Simulation summary

We ran r2SCAN+U+rVV10 on RaFe2O3(OH)2·9H2O in P-1 and found that its largest local moment is 3.70 μB, its saturation magnetization is 0.00 T and its magnetic energy difference ΔE = E$_{other}$ − E$_{FM}$ (lowest-energy other order) is -237 meV per magnetic atom.
We ran an optimally tuned hybrid (PBE-based, with a spin-orbit correction) on magnesium telluride in P4$_{2}$/mmc and found that its calculated difference between the minimum direct gap and the fundamental gap with the optimally tuned hybrid functional is 0.38 eV.
When barium bismuth oxide in Pm-3m is calculated with r²SCAN, the net magnetization is 0.0 μ_B/atom.
When AgSn$_{2}$Bi$_{3}$ in R-3m is calculated with r2SCAN+rVV10, the heat of formation is 0.0 eV atom⁻¹.
We ran r²SCAN on CuAlSn$_{2}$ in P-1 and found that its mass density is 5.58 g/cm^3, its decomposition energy (negative if stable) is 71 meV/atom, its cohesive energy E$_{c}$ is 3.55 eV atom⁻¹ and its electronic DOS g(E$_{F}$) is 0.17 per eV per atom.
We ran r²SCAN on Sc$_{4}$MoN$_{4}$ in P4/nmm (remark: the magnetic order is undecided) and found that its net magnetization is 0.0 μ_B/atom.
When MgBeSe$_{2}$ in Pmn2$_{1}$ is calculated with r2SCAN+rVV10, the heat of formation is -1.2 eV atom⁻¹.
When Ga$_{3}$Se$_{4}$ in P-43m is calculated with r2SCAN+rVV10, the heat of formation is -0.5 eV atom⁻¹.